Calculated properties

- gas-phase reaction Ru(cyclo[CHCHCHCHN])(EtCp) + SiF(OSiH3)3 → Ru(cyclo[CHCHCHCHN])F + Si(OSiH3)3(cyclo[C(CH2CH3)CHCHCHCH]), second reactant: a molecular model of a fluoride; surface modeled: silica: ωB97X-D3(BJ) Ru-C distance (reacting bond in the first reactant) 2.16 Å, Ru-C Mayer bond order (reacting bond in the first reactant) 2.51, Hirshfeld charge on the Ru in the first reactant 0.31 e, Si-F distance (reacting bond in the second reactant) 1.58 Å, Si-F Mayer bond order (reacting bond in the second reactant) 1.22, Hirshfeld charge on the Si at the reaction site in the second reactant 0.63 e
- gas-phase reaction Ru(C2H5)Cp(CO)2 + Si(O)(OSiH3)2 → Ru(OSi(OSiH3)2(CH2CH3))Cp(CO)2, second reactant: a molecular model of a silanone, which is an Si=O; surface modeled: silica: ωB97X-D3(BJ) Ru-C distance (broken bond, in the product) 4.82 Å, Ru-C Mayer bond order (broken bond, in the product) 0.00, Ru-O distance (new bond in the product) 2.05 Å, Ru-O Mayer bond order (new bond in the product) 0.63, Si-C distance (new bond in the product) 1.86 Å, Si-C Mayer bond order (new bond in the product) 1.14
- transition state of the gas-phase ligand exchange Ru(CH3)Cp(CO)2 + GeH4 → RuHCp(CO)2 + GeH3CH3, spin multiplicity 1, reaction step 2/2: ωB97X-D3(BJ) Ru-C distance (bond that the reaction breaks) 2.17 Å, Ru-C Mayer bond order (bond that the reaction breaks) 0.63, Ge-H distance (bond that the reaction breaks) 2.42 Å, Ge-H Mayer bond order (bond that the reaction breaks) 0.07, Ru-H distance (bond that the reaction forms) 1.55 Å, Ru-H Mayer bond order (bond that the reaction forms) 0.85